DFT results

| Crystal | Space group | Theory | Remark | Result | experiment |
|---|---|---|---|---|---|
| chalcopyrite-type LiPN2 | - | HSE06 | - | theoretical least direct gap 6.01 eV | - |
| Ra9Pr4W11O48 | P1 | r2SCAN | 4f levels left out | theoretical least direct gap 3.92 eV | - |
| Cr2F7 | Imma | r2SCAN | - | theoretical least direct gap 0.80 eV | - |
| CaBe4CdAs4 | P-3m1 | HSE06 | - | theoretical least direct gap 1.97 eV; density 4.72 g/cm³ | - |
| palladium diphosphide | C2/c | HSE06 | - | theoretical least direct gap 1.39 eV | - |
| NaLiZr2S5 | C2/m | HSE06 | - | theoretical least direct gap 2.14 eV | - |
| Tl2CuAu3Se3 | P2/c | HSE06 | - | theoretical least direct gap 1.53 eV | - |
| Ca2C3 | C2/m | HSE06 | - | theoretical least direct gap 2.00 eV | - |
| K2NaN | Fm-3m | HSE06 | - | theoretical least direct gap 0.53 eV | - |
| NaCuSnSe2 | P3m1 | HSE06 | - | theoretical least direct gap 1.10 eV; density 5.05 g/cm³; energy above competing phases 37 meV/atom | - |
| KPbNbTcO6 | P4mm | r²SCAN+rVV10 | - | theoretical least direct gap 1.01 eV | - |
| Si4H9Cl5 | P1 | r²SCAN+D4 | - | theoretical least direct gap 3.33 eV | - |
| Ba2FeTiO6 | I4/mmm | PBE | - | theoretical least direct gap 0.81 eV | - |
| RuP4 | P21/c | HSE06 | - | theoretical least direct gap 2.08 eV | RuP4 (r, CdP4 type, P21/c): band gap = 0.38 eV (powder, 300 to 500 K, thermal gap, twice the resistivity activation energy, resistivity vs temperature) |
| Cs2Os2O9 | Cm | r2SCAN | - | theoretical least direct gap 2.09 eV | - |
| Li2Ni3RuO8 | R-3 | r²SCAN+U | - | theoretical least direct gap 0.80 eV | - |
| PtIBr | P21/c | HSE06 | - | theoretical least direct gap 2.42 eV; theoretical band gap with spin-orbit coupling 2.21 eV | - |
| Ra2CdAs2 | Cmc21 | HSE06 | - | theoretical least direct gap 0.73 eV | - |
| Ag3SO4 | Fm-3m | LDA | - | theoretical least direct gap 2.53 eV | - |
| K2Fe6O9 | P-1 | r²SCAN+U | - | theoretical least direct gap 1.78 eV | - |
| ZnInSbTe | Pmn21 | HSE06 | - | theoretical least direct gap 1.08 eV | - |
| As2Se2S | P21 | HSE06+D3 | - | theoretical least direct gap 1.88 eV; density 4.37 g/cm³ | - |
| Tl2AuNbO4 | P4/mmm | HSE06 | - | theoretical least direct gap 1.55 eV | - |
| BaAgP | P63/mmc | HSE06 | - | theoretical least direct gap 1.19 eV | - |
| ordered RbI0.8Br0.2 | P-6m2 | HSE06 | - | theoretical least direct gap 4.79 eV | - |
| LiLuSn2N4 | P2/m | HSE06 | - | theoretical least direct gap 3.08 eV | - |
| TlCu(BF4)F2 | P21/m | r2SCAN | - | theoretical least direct gap 1.93 eV | - |
| AlSiTe3 | P-31m | HSE06 | - | theoretical least direct gap 1.91 eV | - |
| CrPSe3 | Cmc21 | r2SCAN | - | theoretical least direct gap 0.65 eV | - |
| ZnBe2N2 | P-3m1 | r2SCAN | - | theoretical least direct gap 1.07 eV | - |
| Tl2InNbTe4 | I-42m | HSE06 | - | theoretical least direct gap 1.36 eV | - |
| ordered Na0.25Li0.75Cl | Pm-3m | PBE0 | - | theoretical least direct gap 7.98 eV; density 2.10 g/cm³; energy above competing phases 47 meV/atom | - |